- monoclinic MgCd4Zn3O8 (No. 6): DFT-PBEsol ΔEf -1.40 eV atom⁻¹
- monoclinic FeSO4F (No. 15): DFT-PBEsol (remark: not the ground state) ΔEf -1.50 eV atom⁻¹
- orthorhombic VPtNi (No. 47): DFT-PBEsol ΔEf -0.45 eV atom⁻¹
- trigonal Ru2Co5Ge2Si2 (No. 156): optB86b-vdW (remark: doubtful: it includes the strain energy of another functional's geometry) ΔEf -0.17 eV atom⁻¹
- monoclinic TiTaGe2Si2 (No. 5): DFT-PBE ΔEf -0.39 eV atom⁻¹
- rhombohedral Ga2Se2Te (No. 166), 2D sheet, 1 layer: PET-OMat-S (machine-learned potential) (remark: doubtful: it includes the strain energy of another functional's geometry) ΔEf -0.33 eV atom⁻¹
- orthorhombic Sn3Si5 (No. 38): PET-OMat-S (machine-learned potential) ΔEf 0.16 eV atom⁻¹
- K2PtCl6-type Rb2HfCl6: r2SCAN+D3(BJ)-ATM (remark: doubtful: it includes the strain energy of another functional's geometry) ΔEf -2.34 eV atom⁻¹
- tetragonal VIr3 (No. 139): DFT-r2SCAN (remark: doubtful: it includes the strain energy of another functional's geometry) ΔEf -0.44 eV atom⁻¹
- rhombohedral PbSiAs2 (No. 160), 2D sheet, 1 layer: DFT-PBE (remark: doubtful: it includes the strain energy of another functional's geometry) ΔEf 0.10 eV atom⁻¹
- monoclinic PdPtTe4 (No. 12): LAK (remark: doubtful: it includes the strain energy of another functional's geometry) ΔEf -0.31 eV atom⁻¹
- tetragonal AgZr2 (No. 139): DFT-PBE ΔEf -0.12 eV atom⁻¹
- antifluorite Na2Se: DFT-PBE ΔEf -1.07 eV atom⁻¹; vs measured: formation enthalpy = -343.2 kJ/mol
- tetragonal BaFe2PAs (No. 107): DFT-PBEsol ΔEf -0.74 eV atom⁻¹
- trigonal TiSn2NbS8 (No. 156): optB88-vdW (remark: doubtful: it includes the strain energy of another functional's geometry) ΔEf -0.91 eV atom⁻¹
- orthorhombic MgZnO2 (No. 65): DFT (LDA) ΔEf -2.15 eV atom⁻¹
- Ga3Al2As3P2 (Cm): PBE+D3(BJ) ΔEf -0.39 eV atom⁻¹
- orthorhombic K4Pb2P2BrCl (No. 71): PW91 ΔEf -0.62 eV atom⁻¹
- tetragonal HfZrN2 (No. 123): DFT-PBE (remark: doubtful: it includes the strain energy of another functional's geometry) ΔEf -1.86 eV atom⁻¹
- spinel ZnIn2O4 (Fd-3m): DFT-PBE ΔEf -1.50 eV atom⁻¹
- orthorhombic PbGeO4 (No. 31): PW91 (remark: doubtful: it includes the strain energy of another functional's geometry) ΔEf -1.13 eV atom⁻¹
- orthorhombic Pb2LaNbS2O4 (No. 25): DFT-PBE (remark: doubtful: it includes the strain energy of another functional's geometry) ΔEf -1.72 eV atom⁻¹
- orthorhombic LaTaO4 (No. 36): DFT-r2SCAN ΔEf -3.52 eV atom⁻¹
- orthorhombic HfZrTi2NbN5 (No. 44): DFT (LDA) (remark: doubtful: it includes the strain energy of another functional's geometry) ΔEf -1.97 eV atom⁻¹